First-principles data

Task: estimate the RPBE//rev-vdW-DF2 result for the reaction RuCp2* + O* → Ru(cyclo[CCHCHCHCH])(Cp)* + OH* on Ru(0001) precovered with 10.1 O per nm² (cell cross-section 1.59 nm^2) (remark: the clean surface was searched harder than the layer; it binds differently on the clean surface; the clean surface's cell may differ in width).
Answer: ΔE_TS relative to the clean surface (gas-phase reference for both) 1.85 eV